First-principles data

Task: estimate the PBE0-D3(BJ) result for gaseous CuEt.
Answer: Cu-C bond length (central atom to ligand) 1.891 Å, intrinsic atomic orbital (IAO) charge of the central Cu atom 0.29 e and QTAIM charge on the central Cu 0.21 e